DFT results

Calculations on Si-terminated MnP-type RhSi(011) with one Si atom replaced by Nb at a depth of 1.4 Å (shortest axis b, longest axis c) with rev-vdW-DF2 (remark: this method missed its lab check on pure metals; a whole plane shifted sideways, so it may depend on the slab's size; reference state: a whole plane shifted sideways, so it may depend on the slab's size) yield a solute segregation energy (zero at the corresponding site 4.2 Å deep, negative where this site is more stable) of -0.12 eV.

Calculations on a pair made of an interstitial Ni atom and substitutional Ga in diamond cubic Si (charge 0, spin 1/2, about Cs symmetry, nucleus: Si with 4 Si at 2.36 Å, 5.88 Å from the atom with the most spin, mean of 2 alike) with DD-PBE0 on HSE06 geometries yield an integrated spin magnetization in the atom's Voronoi volume of 0.018 electrons.

With rev-vdW-DF2, we obtain for the band of the O-H stretch of hydrogen-bonded OH bonded to Si (one mode per cell) at the reacting site before the step Zr-O-H* + Hf(NMe2)4 → Zr-O-Hf(NMe2)3* + HNMe2 (earlier: ZrCl4 binds at O-H and loses Cl as HCl, then H2O replaces the grafted group's Cl with OH, releasing HCl (three times)) on Q³ α-cristobalite SiO2(101) surface (4.9 SiOH nm⁻²) (1.6 nm² per periodic cell) (remark: not checked against measurements) an infrared intensity I_⊥ (per cell, field perpendicular to the surface plane) of 240 km/mol.

With LDA, we obtain for Be/Zr co-substituted wurtzite GaN with cation-site fractions of 16.7% Be and 16.7% Zr (zero stress, single Ga32Be8Zr8N48 SQS, homogeneous polarization switching via the nonpolar h-BN-like phase) (remark: the same calculation in r2SCAN+rVV10 missed its lab check; real films switch at far lower fields) an E_c,int from the path's maximum slope, forward direction of 25.3 MV/cm and an intrinsic coercive field for backward switching, from the steepest slope of the energy path of 24.5 MV/cm.

With rev-vdW-DF2//r²SCAN+rVV10, we obtain for initially bare Ag(111), after adsorbing 1.2 S per nm² (0.86 nm² cell) (remark: r2SCAN+rVV10 missed its lab check on level shifts) a surface work function of 5.14 eV and a change in surface work function compared with the surface before modification of 0.40 eV.

With HISS, we obtain for near-interface V_O, SiO2 on the polar faces of Al0.25Ga0.75N (2.6 Å into amorphous SiO2 from interface 1 (metal-polar Al0.25Ga0.75N(0001)/SiO2), site bonded to 2 Si) (remark: one site in one model; a metastable level in HSE06; the same calculation in HSE06 missed its lab check) an E(+2/+1) − E_V, with E_V of Al0.25Ga0.75N of 2.20 eV and an E(+1/0) − E_V, with E_V of Al0.25Ga0.75N of 1.33 eV.

Calculations on a substitutional Ce impurity at the Ga site in ZnInGaO4 [R3m] (modeled as ordered, 1 x 10^20 defects per cm^3 of charge +1, ignoring phonon scattering by free carriers, mean over all directions) with PBEsol (partly with r²SCAN force constants) + T-matrix and Boltzmann transport (remark: the same calculation in r2SCAN missed its lab check on dopants that give free carriers; the defect's scattering is probably a little low; the real, disordered material conducts heat much less well; probably a little high, from the phonon mesh) yield a relative decrease in lattice thermal conductivity κ_L at 300 K of 20 % and an increase in inverse thermal conductivity at 300 K of 11 m K/kW.

With PBEsol, we obtain for the band of the bend of OH bonded to two Hf (the higher in wavenumber of 2 such; one mode per cell) at the reacting site before the step O-H* + GaEt3 → O-GaEt2* + C2H6 on hydroxylated monoclinic HfO2(-111), with 2.3 terminal OH and 2.3 bridging OH per nm² (1.3 nm² cell) (remark: not checked against measurements) an infrared intensity I_⊥ (per cell, field perpendicular to the surface plane) of 0.0 km/mol.

With PBEsol ΔSCF on r²SCAN+rVV10 geometries, we obtain for an O atom (bonded to C, and to W of the surface) of intact adsorbed benzaldehyde on clean W(110) (surface coverage 0.88 nm⁻²) (remark: its lab check passed, but had no case like this) an E_B(O 1s) (E_F = 0, calibrated to one experimental line) of 531.22 eV.

Calculations on a Zn atom (with a share of the trapped electrons; neighbours O at 2.03, 2.04 and 2.08 Å; nearest metal Ga at 2.48 Å; 2.61 Å from the defect) at interstitial H (charge -1; as a hydroxyl; nearest metals Zn at 2.4 Å, Zn at 2.5 Å, Zn at 2.5 Å, Zn at 2.6 Å and Ga at 2.8 Å) in amorphous Ga-Zn oxide (Ga:Zn = 1:5) with HSE06 on r²SCAN geometries (remark: such values missed their lab check; a learned potential made the glass; metals trap two of the electrons, and in HSE06 such forms are almost never as stable as charge +1; includes a lasting rearrangement of the glass) yield a ⁶⁷Zn C_Q of -17.7 MHz and a quadrupolar asymmetry parameter η_Q of 0.61.

With PBEsol on HSE06 geometries, we obtain for Hf on Y's site in cubic Y2O3 [Ia-3] (charge 0, spin 1/2, on the Y site with 6 O at a mean 2.28 Å, about C1 symmetry, nucleus: Y with 6 O at 2.23 to 2.43 Å, with the most spin) (remark: hardly checked against measurements for such a metal; the orbital term is left out, and may be large; the isotropic part lacks core polarization) a ⁸⁹Y Fermi contact coupling a_iso of -36.5 MHz and a ⁸⁹Y dipolar hyperfine coupling constant T (A∥ = A_iso + 2T) of -3.05 MHz.

With PBEsol, we obtain for an AlInSSe2 monolayer of the α-In2Se3 structure type, stacked Se-Al-S-In-Se upward from the bottom (reversed form (fourfold metal above) on the polar form's lattice, polar form being the one with its fourfold metal below) (remark: not checked against measurements) a VBM energy with the top-side vacuum level set to zero of -5.174 eV and a conduction-band minimum (CBM) measured from the upper-surface vacuum level of -3.732 eV.